aminated (001) surface of monoclinic HfO₂ with 3.8 bridging NH₂ and 3.8 bridging OH groups per nm², surface N atom (bonded to H and 2 Hf, and to Mo of the adsorbate; level with the adsorbate-free surface's top heavy atom) beside the adsorbed product of the step N-H* + MoO2Cl2 → N-MoO2Cl* + HCl, coverage 0.95 per nm²
functional: r2SCAN ΔSCF on r2SCAN+rVV10 geometries
remark: its lab check passed, but had no case like this; the surface is metastable, as it has a lower form; the product may have lower forms
N 1s core-level binding energy (CLBE, from the surface's pre-adsorption vacuum level, aligned to one measured peak): 401.09 eV

α-quartz SiO₂(0001) with a geminal silanol surface concentration of 9.7 × 10¹⁴ cm⁻², N atom (in C12H31N4W; bonded to C and W; N-C 1.45 Å, N-W 1.76 Å) of reacted W(NtBu)2(NMe2)2 (turned into C12H31N4W (with H from the slab, on O)), coverage 0.70 per nm²
functional: HSE06 ΔSCF on r2SCAN+rVV10 geometries
remark: its lab check passed, but had no case like this; other products may be lower
N 1s core-level binding energy (CLBE, from the surface's pre-adsorption vacuum level, aligned to one measured peak): 402.75 eV

Cl-terminated Si(100)-(2×1) (one Cl per dimer atom), N atom (bonded to 2 H and C, and to Si of the surface; donating an H bond to Cl) of intact adsorbed BuNH2, coverage 0.85 per nm²
functional: PBEsol ΔSCF on r2SCAN+rVV10 geometries
N 1s core-level binding energy (CLBE, from the surface's pre-adsorption vacuum level, aligned to one measured peak): 406.10 eV

amorphous Si3N4 with 4.3 NH2 and 4.3 NH per nm², surface N atom (bonded to 3 Si; 3.7 Å below the adsorbate-free surface's top heavy atom) beside intact adsorbed Ti(NMe2)4, coverage 0.86 per nm²
functional: HSE06 ΔSCF on r2SCAN+rVV10 geometries
remark: its lab check passed, but had no case like this; one small patch, and a learned potential made the glass; the surface is metastable, as it has a lower form; partly dissociated, with a bond stretched by over 18%; a bond of the surface opens
N 1s core-level binding energy (CLBE, from the surface's pre-adsorption vacuum level, aligned to one measured peak): 401.28 eV
N 1s core-level shift with respect to the substrate line: 0.21 eV

TiN(001)–amorphous Ta₂O₅–TiN(001) junction with O added at an areal density of 5.2 nm⁻², mean line of the regular N atoms inside the electrode in a stack
functional: r2SCAN ΔSCF
remark: one small model of the interface
binding energy of the nitrogen 1s core level from the Fermi energy, calibrated using one experimental line: 397.26 eV

clean RuAl(110), N atom (bonded to 2 N, and to Ru of the surface) of intact adsorbed benzotriazole, coverage 1.00 per nm²
functional: r2SCAN ΔSCF on r2SCAN+rVV10 geometries
remark: its lab check passed, but had no case like this
binding energy Eb of the nitrogen 1s level with respect to the Fermi energy after calibration to one experimental line: 399.55 eV

clean AlN(101̄0), surface N atom (bonded to 3 Al, and to W of the adsorbate; 0.1 Å above the adsorbate-free surface's top heavy atom) beside intact adsorbed WF6, coverage 1.08 per nm²
functional: HSE06 ΔSCF on r2SCAN+rVV10 geometries
remark: its lab check passed, but had no case like this; partly dissociated, with a bond stretched by over 18%; at best metastable, as a reacted form is lower; less sure, as electrons probably drifted into a level that the hole pulls down
N 1s core-level binding energy (CLBE, from the surface's pre-adsorption vacuum level, aligned to one measured peak): 403.00 eV
N 1s core-level shift with respect to the substrate line: 1.88 eV

TiN(001)–amorphous HfO₂–TiN(001) junction with O added at an areal density of 5.2 nm⁻², N atom (bonded to 6 Ti at 2.08 to 2.16 Å; 3.0 Å from the defect's centre; 2.2 Å into the electrode from the electrode's outer plane) at an N vacancy (4.3 Å into the electrode from the electrode's outer plane) in a stack
functional: PBEsol ΔSCF on r2SCAN geometries
remark: atoms' shifts narrowly missed their lab check; one small model of the interface; the stack has a lower, rebuilt form; includes a wider rearrangement of the stack
binding energy of the nitrogen 1s core level from the Fermi energy, calibrated using one experimental line: 397.43 eV
ΔEB(N 1s) relative to the electrode-interior average without the defect: -0.06 eV
initial-state N 1s CLS vs. the mean electrode-interior line without the defect: -0.04 eV
final-state shift ΔE_final(N 1s) from the defect-free electrode-interior average: -0.02 eV

bare cubic TaN(100), distorted, surface N atom (bonded to Ta, and to C of the adsorbate; 1.6 Å above the adsorbate-free surface's top heavy atom) beside reacted CO (turned into CNO (with N from the slab, on Ta)), coverage 0.65 per nm²
functional: RPBE ΔSCF on r2SCAN+rVV10 geometries
remark: its lab check passed, but had no case like this; the thin slab distorts; the surface is metastable, as it has a lower form; includes a rearrangement of the slab; the slab is probably too thin, so it may be 0.4 eV off; other products may be lower
binding energy Eb of the nitrogen 1s level with respect to the Fermi energy after calibration to one experimental line: 398.60 eV
N 1s core-level shift with respect to the substrate line: 0.15 eV

clean Mo(110), N atom (in H3N2; bonded to 2 H and N, and to Mo of the surface) of the adsorbed product of the step N2H4 → NHNH2* + H* (N2H4 dissociates at a bond to H), coverage 0.89 per nm²
functional: r2SCAN ΔSCF on r2SCAN+rVV10 geometries
remark: the product may have lower forms
binding energy Eb of the nitrogen 1s level with respect to the Fermi energy after calibration to one experimental line: 400.50 eV

pristine (010) facet of Pnma NiSi (smallest lattice constant b), N atom (bonded to 2 H and C) of intact adsorbed aniline, coverage 0.89 per nm²
functional: r2SCAN ΔSCF on r2SCAN+rVV10 geometries
remark: its lab check passed, but had no case like this; the thin slab distorts; the surface is metastable, as it has a lower form
binding energy Eb of the nitrogen 1s level with respect to the Fermi energy after calibration to one experimental line: 400.02 eV

clean Rh(111), N atom (in C2H6N; bonded to 2 C, and to 2 Rh of the surface) of reacted Ta(NMe2)5 (split into C8H24N4Ta (on Rh) and C2H6N (on Rh)), coverage 1.01 per nm²
functional: RPBE ΔSCF on r2SCAN+rVV10 geometries
remark: its lab check passed, but had no case like this; other products may be lower
binding energy Eb of the nitrogen 1s level with respect to the Fermi energy after calibration to one experimental line: 398.50 eV

clean Cu(111), N atom (bonded to 2 H and N, and to Cu of the surface) of intact adsorbed Me2NNH2, coverage 1.14 per nm²
functional: r2SCAN ΔSCF on r2SCAN+rVV10 geometries
remark: its lab check passed, but had no case like this
binding energy Eb of the nitrogen 1s level with respect to the Fermi energy after calibration to one experimental line: 400.78 eV

clean Ge(100)-p(2×2) with buckled dimers, N atom (in C6H18HfN3; bonded to 2 C and Hf; one of 2 alike) of the adsorbed product of the step Hf(NMe2)4 → Hf(NMe2)3* + NMe2*, coverage 0.78 per nm²
functional: PBEsol ΔSCF on r2SCAN+rVV10 geometries
remark: its lab check passed, but had no case like this; the product may have lower forms
N 1s core-level binding energy (CLBE, from the surface's pre-adsorption vacuum level, aligned to one measured peak): 403.36 eV

clean Ir(111), N atom (bonded to 2 C and Si; one of 3 alike) of intact adsorbed SiH(NMe2)3, coverage 0.98 per nm²
functional: r2SCAN ΔSCF on r2SCAN+rVV10 geometries
remark: its lab check passed, but had no case like this; at best metastable, as a reacted form is lower
binding energy Eb of the nitrogen 1s level with respect to the Fermi energy after calibration to one experimental line: 398.76 eV

(111) face of TiN with a full O adlayer, one-third H-capped, occupying the positions of the missing next N layer, N atom (in C2H8N, which has no bond to the surface; bonded to 2 H and 2 C; donating 2 H bonds to O) of reacted HNMe2 (turned into C2H8N (with H from the slab, with no bond to the surface)), coverage 1.08 per nm²
functional: r2SCAN ΔSCF on r2SCAN+rVV10 geometries
remark: its lab check passed, but had no case like this; an idealized termination; other products may be lower; the hole is probably overscreened in this small cell; a charge-transfer final state, so the main line may lie higher
binding energy Eb of the nitrogen 1s level with respect to the Fermi energy after calibration to one experimental line: 402.67 eV
N 1s core-level shift with respect to the substrate line: 5.45 eV
N 1s final-state shift vs. the substrate line: 2.49 eV

pristine (0001) facet of α-phase Al₂O₃, N atom (bonded to C and W) of intact adsorbed W(NtBu)2(NMe2)2, coverage 0.73 per nm²
functional: r2SCAN ΔSCF on r2SCAN+rVV10 geometries
remark: its lab check passed, but had no case like this; less sure, as electrons probably drifted into a level that the hole pulls down
N 1s core-level binding energy (CLBE, from the surface's pre-adsorption vacuum level, aligned to one measured peak): 403.39 eV

clean amorphous InGaZnO₄ surface, N atom (bonded to 2 C and Si, and to Zn of the surface) of intact adsorbed SiMe3(NMe2), coverage 0.86 per nm²
functional: PBEsol ΔSCF on r2SCAN+rVV10 geometries
remark: its lab check passed, but had no case like this; one small patch, and a learned potential made the glass
N 1s core-level binding energy (CLBE, from the surface's pre-adsorption vacuum level, aligned to one measured peak): 405.40 eV

hydroxylated monoclinic ZrO₂(1̄11) surface (4.5 bridging OH/nm²), N atom (in C6H18N3O3Zr; bonded to 2 C and Zr) of the adsorbed product of the step O-Zr(NMe2)3* + O3 → O-Zr(NMe2)2(NMeCH2-OOOH)* (earlier: Zr(NMe2)4 binds at O-H and loses NMe2 as HNMe2), coverage 0.75 per nm²
functional: HSE06 ΔSCF on r2SCAN+rVV10 geometries
remark: its lab check passed, but had no case like this; the product may have lower forms
N 1s core-level binding energy (CLBE, from the surface's pre-adsorption vacuum level, aligned to one measured peak): 402.39 eV

hydroxyl-terminated bixbyite In₂O₃(111) with 3.4 bridging OH groups per square nanometer, N atom (in C6H18HfN3; bonded to 2 C and Hf; accepting an H bond from O; one of 3 alike) of the adsorbed product of the step O-H* + Hf(NMe2)4 → O-Hf(NMe2)3* + HNMe2, coverage 0.56 per nm²
functional: HSE06 ΔSCF on r2SCAN+rVV10 geometries
remark: its lab check passed, but had no case like this; the product may have lower forms
N 1s core-level binding energy (CLBE, from the surface's pre-adsorption vacuum level, aligned to one measured peak): 401.83 eV

gaseous tris(dimethylamido)antimony (Sb(NMe2)3), N atom (bonded to 2 C and Sb; one of 3 alike), isolated molecule
functional: r2SCAN ΔSCF on r2SCAN+rVV10 geometries
remark: its lab check passed, but lacked some of these elements
binding energy Eb of the nitrogen 1s level with respect to the vacuum level on a scale anchored to one measured peak: 403.30 eV
XPS chemical shift of N 1s vs. N bonded to 3 H in NH₃(g): -2.22 eV
initial-state contribution to the N 1s core-level shift relative to N bonded to 3 H in gas-phase NH₃: 0.11 eV
N 1s BE shift due to final-state effects, referenced to N with 3 bonded H neighbors in NH₃ vapor: -2.33 eV

all-amorphous HfO₂-on-InGaZn₄O₇ stack, added N atom (bonded to 1 N at 1.51 Å, 1 Ga at 1.86 Å, 1 Zn at 1.99 Å and 1 Hf at 2.09 Å; 0.5 Å into the amorphous InGaZn4O7 from the interface) at an O vacancy with 2 N in place of 2 O beside it (charge +2; 0.8 Å into the amorphous InGaZn4O7 from the interface) in a stack
functional: HSE06 ΔSCF
remark: atoms' shifts narrowly missed their lab check; one small model of the interface; includes a wider rearrangement of the stack; atoms move off their sites
ECL(N 1s) − E_VBM(a-InGaZn₄O₇) on a binding-energy scale calibrated to one measured line: 395.49 eV

hydroxylated wurtzite ZnO(0001), with 5.6 bridging OH per nm², N atom (bonded to 2 H and C, and to Zn of the surface; donating 2 H bonds to O) of intact adsorbed aniline, coverage 0.92 per nm²
functional: HSE06 ΔSCF on r2SCAN+rVV10 geometries
remark: the slab has an unscreened polarization field; the slab's own field lowers the top's lines by roughly 0.2 eV against the substrate's; a bond of the surface opens
N 1s core-level binding energy (CLBE, from the surface's pre-adsorption vacuum level, aligned to one measured peak): 403.16 eV

Ru(0001), with a quarter layer of O in hcp hollows (2×2), N atom (bonded to 2 C and Si) of intact adsorbed SiMe3(NEt2), coverage 0.99 per nm²
functional: RPBE ΔSCF on r2SCAN+rVV10 geometries
remark: its lab check passed, but had no case like this; the hole is probably overscreened in this small cell
binding energy Eb of the nitrogen 1s level with respect to the Fermi energy after calibration to one experimental line: 398.08 eV